Simulation summary

1. polar orthorhombic (Pca21) Hf0.5Zr0.5O2 with S on 6.25% of the anion sites, fully relaxed, one Hf₁₆Zr₁₆O₆₀S₄ special quasirandom structure (SQS), single-domain, x_1 along the long axis and x_3 along P, with P referenced to fluorite: HSE06 hybrid DFT (remark: not checked against measurements) elastic modulus C44 56 GPa, elastic modulus C55 80 GPa, elastic modulus C66 124 GPa
2. polar orthorhombic (Pca21) HfO2 with Al on 12.5% of the cation sites and F on 6.25% of the anion sites, stress-free, one quasi-random Hf28Al4O60F4 cell, single domain, axis 1 the long one and 3 along the polarization as counted from fluorite: DFT-LDA (remark: not checked against measurements; a more distorted form of the stress-free polar phase is lower) elastic modulus C44 83 GPa, elastic modulus C55 75 GPa, elastic modulus C66 105 GPa
3. polar o-HfO₂ with 6.25% of the cations replaced by Lu and 1.56% of the O sites left vacant as compensation, fully relaxed, one Hf₃₀Lu₂O₆₃ special quasirandom structure (SQS), single-domain, x_1 along the long axis and x_3 along P, with P referenced to fluorite: GGA-PBEsol (remark: not checked against measurements) elastic modulus C44 85 GPa, elastic modulus C55 83 GPa, elastic modulus C66 120 GPa
4. polar orthorhombic (Pca21) ZrO2 with uncompensated vacancies on 6.25% of the O sites, stress-free, Zr32O60 cell, single domain, axis 1 the long one and 3 along the polarization as counted from fluorite: GGA-PBEsol (remark: not checked against measurements) elastic modulus C44 80 GPa, elastic modulus C55 86 GPa, elastic modulus C66 121 GPa
5. polar orthorhombic (Pca21) HfO2 with Ce on 12.5% of the cation sites, with the dopants filling adjacent cation planes in turn, normal to the polar phase's c axis, stress-free, Hf28Ce4O64 cell, single domain, axis 1 the long one and 3 along the polarization as counted from fluorite: GGA-PBEsol (remark: not checked against measurements) elastic modulus C44 85 GPa, elastic modulus C55 78 GPa, elastic modulus C66 118 GPa
6. polar o-ZrO₂ with 3.12% of the cations replaced by Ba and 1.56% of the O sites left vacant as compensation, one Zr₃₁BaO₆₃ quasi-random supercell as a single-domain (111) film, equibiaxial strain of +2%, Voigt axes set with 1 on the long axis and 3 on the polarization vector counted from the fluorite structure: DFT-LDA (remark: not checked against measurements) elastic modulus C44 77 GPa, elastic modulus C55 70 GPa, elastic modulus C66 100 GPa
7. polar o-Hf₀.₅Zr₀.₅O₂ with 6.25% of the cations replaced by Sc and 1.56% of the O sites left vacant as compensation, one Hf₁₅Zr₁₅Sc₂O₆₃ quasi-random supercell as a single-domain (001) film, equibiaxial strain of -1%, Voigt axes set with 1 on the long axis and 3 on the polarization vector counted from the fluorite structure: GGA-PBEsol (remark: not checked against measurements) elastic modulus C44 81 GPa, elastic modulus C55 86 GPa, elastic modulus C66 124 GPa
8. polar o-Hf₀.₅Zr₀.₅O₂ with 12.5% of the cations replaced by Gd and 3.12% of the O sites left vacant as compensation, fully relaxed, one Hf₁₄Zr₁₄Gd₄O₆₂ special quasirandom structure (SQS), single-domain, x_1 along the long axis and x_3 along P, with P referenced to fluorite: GGA-PBEsol (remark: not checked against measurements) elastic modulus C44 69 GPa, elastic modulus C55 57 GPa, elastic modulus C66 93 GPa
9. polar orthorhombic (Pca2_1) ZrO₂, La on 3.12% of cation sites, Ga on 3.12% of cation sites, compensating O vacancies on 1.56% of O sites, fully relaxed, one Zr₃₀LaGaO₆₃ special quasirandom structure (SQS), single-domain, x_1 along the long axis and x_3 along P, with P referenced to fluorite: r2SCAN meta-GGA (remark: not checked against measurements) elastic modulus C44 83 GPa, elastic modulus C55 78 GPa, elastic modulus C66 107 GPa
10. polar orthorhombic (Pca2_1) HfO₂, Y on 12.5% of cation sites, Ce on 6.25% of cation sites, compensating O vacancies on 3.12% of O sites, fully relaxed, one Hf₂₆Y₄Ce₂O₆₂ special quasirandom structure (SQS), single-domain, x_1 along the long axis and x_3 along P, with P referenced to fluorite: DFT-LDA (remark: not checked against measurements; the polar phase is strongly distorted) elastic modulus C44 74 GPa, elastic modulus C55 62 GPa, elastic modulus C66 77 GPa
11. polar o-HfO₂ with 12.5% of the cations replaced by Cr and 3.12% of the O sites left vacant as compensation, fully relaxed, one Hf₂₈Cr₄O₆₂ special quasirandom structure (SQS), single-domain, x_1 along the long axis and x_3 along P, with P referenced to fluorite: r²SCAN+rVV10 (remark: not checked against measurements) elastic modulus C44 83 GPa, elastic modulus C55 76 GPa, elastic modulus C66 110 GPa
12. polar o-ZrO₂ with 6.25% of the cations replaced by Pr and 1.56% of the O sites left vacant as compensation, fully relaxed, one Zr₃₀Pr₂O₆₃ special quasirandom structure (SQS), single-domain, x_1 along the long axis and x_3 along P, with P referenced to fluorite: r²SCAN+rVV10 (remark: not checked against measurements) elastic modulus C44 82 GPa, elastic modulus C55 76 GPa, elastic modulus C66 108 GPa
13. polar orthorhombic Hf₀.₅Zr₀.₅O₂ (space group 29) with a cation-site Ce fraction of 12.5%, one Hf₁₄Zr₁₄Ce₄O₆₄ quasi-random supercell as a single-domain (111) film, equibiaxial strain of 0%, Voigt axes set with 1 on the long axis and 3 on the polarization vector counted from the fluorite structure: GGA-PBEsol (remark: not checked against measurements) elastic modulus C44 79 GPa, elastic modulus C55 76 GPa, elastic modulus C66 110 GPa
14. polar o-ZrO₂ with 12.5% of the cations replaced by Yb and 3.12% of the O sites left vacant as compensation, fully relaxed, one Zr₂₈Yb₄O₆₂ special quasirandom structure (SQS), single-domain, x_1 along the long axis and x_3 along P, with P referenced to fluorite: DFT-LDA (remark: not checked against measurements; the polar phase is strongly distorted; the atoms moved further after the cell was relaxed, which leaves some stress) elastic modulus C44 50 GPa, elastic modulus C55 57 GPa, elastic modulus C66 92 GPa
15. polar orthorhombic ZrO₂ (space group Pca2_1) with 6.25% of the cations replaced by Ta and 3.12% of the anions replaced by N, fully relaxed, one Zr₃₀Ta₂O₆₂N₂ special quasirandom structure (SQS), single-domain, x_1 along the long axis and x_3 along P, with P referenced to fluorite: HSE06 hybrid DFT (remark: not checked against measurements) elastic modulus C44 90 GPa, elastic modulus C55 82 GPa, elastic modulus C66 120 GPa
16. polar o-phase (Pca21) Hf₀.₅Zr₀.₅O₂ containing uncompensated O vacancies at a site concentration of 3.12%, one Hf₁₆Zr₁₆O₆₂ quasi-random supercell as a single-domain (001) film, equibiaxial strain of 0%, Voigt axes set with 1 on the long axis and 3 on the polarization vector counted from the fluorite structure: r²SCAN+rVV10 (remark: not checked against measurements) elastic modulus C44 93 GPa, elastic modulus C55 95 GPa, elastic modulus C66 134 GPa
17. polar orthorhombic (Pca21) HfO2 with Al on 6.25% of the cation sites and compensating vacancies on 1.56% of the O sites, (001) film at -1% biaxial strain, one quasi-random Hf30Al2O63 cell, single domain, axis 1 the long one and 3 along the polarization as counted from fluorite: r²SCAN+rVV10 (remark: not checked against measurements) elastic modulus C44 76 GPa, elastic modulus C55 74 GPa, elastic modulus C66 118 GPa
18. Pca2₁ Hf₀.₅Zr₀.₅O₂ with Y on 6.25% and Ta on 6.25% of the cation sites, one Hf₁₄Zr₁₄Y₂Ta₂O₆₄ quasi-random supercell as a single-domain (001) film, equibiaxial strain of -2%, Voigt axes set with 1 on the long axis and 3 on the polarization vector counted from the fluorite structure: r2SCAN meta-GGA (remark: not checked against measurements) elastic modulus C44 92 GPa, elastic modulus C55 98 GPa, elastic modulus C66 145 GPa
19. polar o-Hf₀.₅Zr₀.₅O₂ with 18.8% of the cations replaced by Sc and 4.69% of the O sites left vacant as compensation, fully relaxed, one Hf₁₃Zr₁₃Sc₆O₆₁ special quasirandom structure (SQS), single-domain, x_1 along the long axis and x_3 along P, with P referenced to fluorite: GGA-PBEsol (remark: not checked against measurements; the polar phase is strongly distorted; a more distorted form of the stress-free polar phase is lower) elastic modulus C44 62 GPa, elastic modulus C55 53 GPa, elastic modulus C66 76 GPa
20. polar o-ZrO₂ with 3.12% of the cations replaced by Mg and 1.56% of the O sites left vacant as compensation, one Zr₃₁MgO₆₃ quasi-random supercell as a single-domain (111) film, equibiaxial strain of 0%, Voigt axes set with 1 on the long axis and 3 on the polarization vector counted from the fluorite structure: DFT-LDA (remark: not checked against measurements) elastic modulus C44 80 GPa, elastic modulus C55 83 GPa, elastic modulus C66 118 GPa
21. polar orthorhombic (Pca21) ZrO2 with Sc on 6.25% of the cation sites and compensating vacancies on 1.56% of the O sites, (111) film at -1% biaxial strain, one quasi-random Zr30Sc2O63 cell, single domain, axis 1 the long one and 3 along the polarization as counted from fluorite: GGA-PBEsol (remark: not checked against measurements) elastic modulus C44 77 GPa, elastic modulus C55 82 GPa, elastic modulus C66 115 GPa
22. polar orthorhombic HfO₂ (space group Pca2_1) with 12.5% of the cations replaced by Nb and 6.25% of the anions replaced by N, fully relaxed, one Hf₂₈Nb₄O₆₀N₄ special quasirandom structure (SQS), single-domain, x_1 along the long axis and x_3 along P, with P referenced to fluorite: GGA-PBEsol (remark: not checked against measurements) elastic modulus C44 88 GPa, elastic modulus C55 90 GPa, elastic modulus C66 131 GPa
23. polar orthorhombic (Pca2_1) HfO₂, W on 6.25% of cation sites, compensating cation vacancies on 3.12% of cation sites, fully relaxed, one Hf₂₉W₂O₆₄ special quasirandom structure (SQS), single-domain, x_1 along the long axis and x_3 along P, with P referenced to fluorite: HSE06 hybrid DFT (remark: not checked against measurements) elastic modulus C44 80 GPa, elastic modulus C55 74 GPa, elastic modulus C66 117 GPa
24. polar o-HfO₂ with 6.25% of the cations replaced by Y and 1.56% of the O sites left vacant as compensation, one Hf₃₀Y₂O₆₃ quasi-random supercell as a single-domain (111) film, equibiaxial strain of +2%, Voigt axes set with 1 on the long axis and 3 on the polarization vector counted from the fluorite structure: GGA-PBEsol (remark: not checked against measurements) elastic modulus C44 77 GPa, elastic modulus C55 55 GPa, elastic modulus C66 99 GPa